We ran r2SCAN molecular dynamics on one impact of a neutral 25 eV Ar atom on amorphous SiO2 with 4.1 Si-CH3 per nm² (incident along the normal, aimed at a point 0.1 Å from the highest Si atom, on a line that passes 1.28 Å from H 1.7 Å above the top and 1.40 Å from C 0.8 Å above the top, slab at 0 K, depths below the host's highest atom, negative above it) (remark: the total energy wasn't well conserved; one trajectory, not a mean; a learned potential made the glass) and found that its projectile kinetic energy at 37.2 fs is 3.91 eV, its projectile kinetic energy at 54.2 fs is 2.38 eV, its projectile kinetic energy at 70.6 fs is 3.41 eV, its projectile kinetic energy at 85.6 fs is 3.44 eV, its projectile kinetic energy at 116 fs is 3.45 eV and its projectile kinetic energy at 130.8 fs is 3.46 eV.
We ran r2SCAN+rVV10 on monoclinic (P21/c) Hf0.5Zr0.5O2 with Al on 6.25% of the cation sites, compensating vacancies on 1.56% of the O sites and uncompensated vacancies on 3.12% of the O sites (stress-free, one quasi-random Hf15Zr15Al2O61 cell) and found that its density (ρ) is 7.713 g/cc and its effective frequency of the polar phonons is 351 1/cm.
When one HF molecule in OSG (SiCOH) with one methyl group per Si atom (modeled as Si22C22O33H66) (at the bottleneck of one simulation cell, centered 0.51 Å from the nearest atom of the unperturbed glass, shortest guest–host contact H···O 1.57 Å) is calculated with r2SCAN+rVV10 (remark: not checked against measurements; the glass is a bond-switching model; a lower path may be missing), the energy barrier for permeation from the gas phase to the highest saddle point on the most favourable path through the glass is -0.16 eV, the bottleneck energy of the easiest diffusion path through the glass, relative to the most stable site is 0.42 eV and the ZPE correction to the permeation barrier is 0.08 eV.
We ran DFT (r2SCAN) on the oxygen self-interstitial next to the hydrogen interstitial in α-Al2O3 (R-3c, #167) (charge +1, C1 symmetry, local vibrational mode: the highest of 4, mainly a stretch of O-H) (remark: rough, as the stretch pulls hard on its neighbours) and found that its harmonic frequency shift on replacing the defect's hydrogen with deuterium is -577.9 1/cm, its H/D wavenumber ratio in the harmonic approximation on deuteration of the defect is 1.355 and its ¹⁶O → ¹⁸O isotope shift of the harmonic frequency for an O atom 1.05 Å from the defect H atom is -8.8 1/cm.
We ran ωB97M-V//ωB97X-D3(BJ) on the gas-phase dissociation CF⁺ → C + F⁺ (remark: not checked against measurements) and found that its D(0 K) is 14.07 eV.
We ran HSE06//r2SCAN+rVV10 on the reaction H(surface) + HI(g) → I(surface) + H2(g) on mixed H/I-terminated Si(100)-(2×1), made from the one-H-per-dimer-atom surface by replacing 1.7 H per nm² with I (1.18 nm² slab cell) (remark: r2SCAN+rVV10 missed its lab check on metals) and found that its average reaction energy from zero to this coverage is -0.73 eV and its average reaction energy from 0.8 per nm² to this coverage is -0.72 eV.
We ran r2SCAN + T-matrix and Boltzmann transport on an arsenic dopant on a nitrogen site in AlN (charge state +2, 2 unpaired electrons, free-carrier scattering neglected, defect concentration 1 × 10²⁰ cm⁻³, directionally averaged) (remark: this method missed its lab check on dopants that give free carriers; the defect's scattering is probably a little low; leaves out scattering by the defect's spin or reorientation; rough, as its electronic state depends on the k-points) and found that its 200 K lattice thermal conductivity is 107 W/m-K, its 400 K lattice thermal conductivity is 72.5 W/m-K and its 600 K lattice thermal conductivity is 56.7 W/m-K.
When Mo_Ni at the Σ3 (111)[1-10] STGB in CsCl-type NiAl (most stable site, solute coverage of 1 atom per 0.57 nm²) is calculated with DFT (r2SCAN), the nearest Al neighbour distance from the Mo solute is 2.55 Å, the nearest Ni neighbour distance from the Mo solute is 2.76 Å, the Mo solute charge from Bader analysis is -2.24 e, the Hirshfeld spin moment of the Mo solute is 0.00 μ_B and the Voronoi cell volume of the Mo solute is 12.7 Å^3.
When an unsupported (010) nanosheet comprising 6 cationic layers of orthorhombic Pca21-HfO2 (c as the polar axis, uptake of 2 NH3 per surface in a 26 Å² cell) is calculated with r2SCAN+rVV10 (remark: not checked against measurements; sensitive to the arrangement of H; the k-mesh can miss a band edge), the IP (average of both sides) is 4.84 eV.
When the reaction Br* + H* → HBr(g) (recombinative desorption) at the two atoms of one dimer (Ge-Br and Ge-H) on otherwise Cl-covered Si(001)-2×1 (2.36 nm² cell) is calculated with r2SCAN+rVV10, the TS bond length of the new Br-H bond is 1.48 Å, the TS bond length of the scissile Ge-H bond is 2.49 Å and the TS bond length of the scissile Ge-Br bond is 2.70 Å.
When a surface Ti atom (bonded to 5 N, and to Cl of the adsorbate; level with the adsorbate-free surface's top heavy atom; one of 2 alike) beside intact adsorbed MoO2Cl2 on clean TiN(100) slab (surface coverage 0.86 nm⁻²) is calculated with r2SCAN ΔSCF on r2SCAN+rVV10 geometries (remark: its lab check passed, but had no case like this; its calibration, in a metal, may not carry over), the Ti 2p3/2 XPS peak position on a Fermi-referenced binding-energy scale calibrated with one measured line is 455.06 eV.
We ran r2SCAN+rVV10 on few-layer MoSe2 (4 layers, stacking order AbA CaC AbA BaB) (bottom-up stacking notation, uppercase anions) and found that its separation of the closest atomic planes of layers 1 and 2 (numbered bottom to top) is 3.256 Å, its separation of the closest atomic planes of layers 2 and 3 (numbered bottom to top) is 3.248 Å and its separation of the closest atomic planes of layers 3 and 4 (numbered bottom to top) is 3.256 Å.
When an ordered monolayer of the carboxylic acid C12H24O2 (R-COOH → RCOO* + ½ H2, R = undecyl) on clean Co(0001) (grafting density 5.44 molecules/nm², 2 per simulation cell) is calculated with rev-vdW-DF2 (remark: this kind of calculation missed its lab check; such changes were mostly too negative), the coating-induced work function change is -1.62 eV.
When the gas-phase dissociative ionization e⁻ + FeO(OH) → Fe(OH)⁺ + O + 2 e⁻ is calculated with CCSD(T)//ωB97X-D3(BJ) (remark: not checked against measurements; some of this molecule's thresholds have a large triples correction; a ground state's spin is unsure), the 0 K thermochemical threshold energy is 12.35 eV.
We ran transition-state theory on r2SCAN+rVV10 on the reaction [C4H9S]* + Ru(tmm)(CO)3 → [C4H9S]Ru(tmm)(CO)2* + CO (Ru(tmm)(CO)3 = tricarbonyl(trimethylenemethane)ruthenium) at a full inhibitor layer of butanethiol (bound by BuSH + OH* → C4H9S* + H2O; 2.7 per nm²) on a-TiO2 with an OH site density of 4.1 sites/nm² (1.46 nm² slab cell, gas phase at 10 Pa) (remark: not checked against measurements; from a constrained structure, not a true saddle; one patch of a glass that a learned potential made; with estimated vibrations) and found that its log10 of net reaction events per site per second at 150 °C, disregarding competing reactions is -9.4, its log10 of net reaction events per site per second at 250 °C, disregarding competing reactions is -7.8 and its log10 of net reaction events per site per second at 350 °C, disregarding competing reactions is -6.7.
When the gas-phase reaction InH2(NHtBu) → InH2(NH2) + Me2C=CH2 is calculated with ωB97M-V//PBE0-D3(BJ) (remark: not checked against measurements), the heat of reaction at 298 K (ΔH, negative if exothermic) is 60.4 kJ/mol, the reaction Gibbs free energy at 298 K and 1 bar is 7 kJ/mol, the reaction Gibbs free energy at 500 K and 1 bar is -30 kJ/mol and the reaction Gibbs free energy at 700 K and 1 bar is -66 kJ/mol.